Formula & Space group & System & Theory & Result \\
\hline
Ir3Co & I4/mmm & - & HSE06 & DOS near E$_{F}$ (about ±0.4 eV) 0.549 states/eV per atom; DOS spin polarization near E$_{F}$ -14.38 %; highest spin magnetic moment among all atomic sites 2.341 μ_B \\
In2AsP & P4/mmm & 1 + 1 superlattice & r2SCAN & density ρ 6.356 g/cc; average nearest-neighbor distance 2.792 Å; a 3.949 Å; lattice parameter c 5.621 Å; mean separation ⟨d⟩ between phosphorus and its 6 closest neighbors 2.798 Å; mean separation ⟨d⟩ between arsenic and its 6 closest neighbors 2.798 Å \\
Nb$_{2}$SiB & #194 & - & r2SCAN & formation energy from the elements -0.59 eV atom⁻¹ \\
LaYAl$_{2}$O$_{6}$ & #123 & m/n superlattice, m = 2, n = 2 & LDA & theoretical bandgap 3.05 eV \\
L21 TaCo$_{2}$Al & - & - & PET-OMat-S (machine-learned potential) & Voigt–Reuss–Hill shear modulus 94.83 GPa; polycrystalline Young's modulus (Hill) 245.2 GPa; elastic constant C$_{11}$ 292.4 GPa; elastic constant C$_{12}$ 149.5 GPa; elastic constant C$_{44}$ 114.6 GPa; Hill-averaged Poisson ratio 0.293 \\
NaLiTa$_{2}$O$_{6}$ & #146 & m/n superlattice, m = 1, n = 1 & PBEsol & electron band mass 0.88 m₀ \\
ZnCrN$_{2}$ & #186 & - & HSE06 & theoretical bandgap 0.75 eV \\
HfTiZr$_{2}$Ta$_{4}$Ge$_{4}$ & #99 & m/n superlattice, m = 2, n = 2 & r2SCAN & density ρ 10.84 g/cc; average nearest-neighbor distance 2.745 Å; a 3.854 Å; lattice parameter c 29.36 Å; mean separation ⟨d⟩ between hafnium and its 5 closest neighbors 2.792 Å; mean separation ⟨d⟩ between titanium and its 5 closest neighbors 2.769 Å \\